Simulation summary

| Formula | Case | Functional | Remark | Result |
|---|---|---|---|---|
| otherwise H-covered Si(001)-2×1 | reaction P(SiH3)3(g) → P(SiH3)2* + SiH3* (dissociative adsorption) at the two atoms of one dimer (bare Si and bare Si), 2.36 nm² cell | RPBE//r2SCAN+rVV10 | r2SCAN+rVV10 missed its lab check on barriers | activation barrier from the adsorbed state 0.15 eV; TS energy vs. separated reactants -0.10 eV; reverse activation energy 1.30 eV |
| amorphous SiO2 with an OH coverage of 4.1 nm⁻² | etch step (*O)3Si(OH) + HF(g) + MeOH(g) → (*O)3SiF + CH3OH(g) + H2O(g) (HF replacing OH, with MeOH as the proton's relay), Si site, starting Si-O bonds (Å): 1.59, 1.61, 1.64, 1.65, cell 1.45 nm² | rev-vdW-DF2//r2SCAN+rVV10 | r2SCAN+rVV10 missed its lab check on barriers; one patch of a glass that a learned potential made; one site of one small amorphous model; the surface is metastable, as it has a lower form | intrinsic activation energy (relative to the adsorbed reactant) 0.96 eV; ETS relative to the separated reactants -0.50 eV; reverse barrier height referenced to the adsorbed products 0.34 eV |